With HISS+SOC, we obtain for intermetallic Ta4Cu (I4/m, tetragonal) a calculated energy band gap of 0.00 eV. Calculations on Mn2VZrHf2Si4 (Cm, monoclinic) (under uniaxial strain of +2.4% in the [010] direction, other dimensions fixed) with HISS+SOC yield a calculated energy band gap of 0.00 eV. Calculations on B2 WMo with HSE12s yield a calculated energy band gap of 0.00 eV. Calculations on Zn4MgSTe4 (I-4m2, tetragonal) with HSEsol yield a calculated energy band gap of 2.08 eV. With r²SCAN, we obtain for Pb2GeTe4 (P21/m, monoclinic) a calculated energy band gap of 0.00 eV. With OFR2, we obtain for intermetallic Pt3In7 (Im-3m, cubic) a calculated energy band gap of 0.00 eV. With rMS-RPBEl, we obtain for C22H12S2 (P21, monoclinic) (pressure: 6 GPa) a calculated energy band gap of 1.16 eV. Calculations on silver thallium gallium sulfide (Ag3TlGa2S6) (I-4, tetragonal) (using the Ag3TlGa2Se6 cell parameters) with r²SCAN yield a calculated energy band gap of 0.53 eV. With PBEsol+DMFT, we obtain for Ti4NO (I41md, tetragonal) a calculated energy band gap of 0.00 eV. With LDA, we obtain for C7H7BrN2S (P-1, triclinic) (pressure: 3 GPa) a calculated energy band gap of 2.93 eV. Calculations on C10H8N2Se2 (P21/c) (on the lattice of C10H8N2S2) with LDA yield a calculated energy band gap of 2.21 eV. With SCAN+rVV10, we obtain for HfTiC (P4/nmm) a calculated energy band gap of 0.00 eV. With GGA-PBEsol, we obtain for PtRuGe2Si2 (R-3m, rhombohedral) a calculated energy band gap of 0.00 eV. With GGA-PBEsol, we obtain for lanthanum tin oxide (La6Sn3O2) (I4/mmm, tetragonal) (ε_biax = +2.4% in the (001) plane, all other strains zero) a calculated energy band gap of 0.00 eV. Calculations on Rb2SiH5F (I4mm, tetragonal) with HSE yield a calculated energy band gap of 3.89 eV. Calculations on Co7Mo6 mu phase with HLE17 yield a calculated energy band gap of 0.00 eV. With rVV10, we obtain for tungsten niobium sulfide (W2NbS6) (P-6m2, hexagonal) a calculated energy band gap of 0.00 eV. Calculations on CH7Al3O (P-1, triclinic) with DD-r2SCANH yield a calculated energy band gap of 4.14 eV. Calculations on C6H16CoN10O8 (P-1, triclinic) (biaxially strained by +3.6% in the (001) plane) with r2SCAN0 yield a calculated energy band gap of 6.42 eV. With HSE, we obtain for nickel silver manganese oxide (NiAg2Mn2O6) (R3, rhombohedral) (pressure: 4 GPa) a calculated energy band gap of 2.94 eV. With GW (G0W0@PBE), we obtain for hafnium zirconium oxide (HfZrO4) (Pm, monoclinic) a calculated energy band gap of 5.08 eV. With DD-r2SCANH, we obtain for C10H10O4S2 (P-1) (at 2 GPa) a calculated energy band gap of 4.97 eV. Calculations on GaIn4AsBi4 (R3m) with HSE yield a calculated energy band gap of 0.00 eV. With r²SCAN, we obtain for Mn2MgGeO6 (R3, rhombohedral) a calculated energy band gap of 0.93 eV.